Calculations on a-Si–N (67 at.% Si and 33 at.% N, 2.723 g/cc) with r2SCAN+rVV10 (remark: a learned potential made the glass) yield a Cahill-Pohl minimum thermal conductivity at 300 K of 1.3 W/(m K), a Cahill-Pohl minimum thermal conductivity at high temperature of 1.7 W/(m K), a longitudinal speed of sound of 8.65 km/s and a transverse speed of sound of 4.92 km/s.